Computed values

PBEsol gives In2VFCl4 in P4/mmm, #123 an average volume per atom of 25 Å3/atom. HSE06 predicts that HfCu2 in P6/mmm (remark: doubtful: it includes the strain energy of another functional's geometry) has an E_f of -0.1 eV atom⁻¹.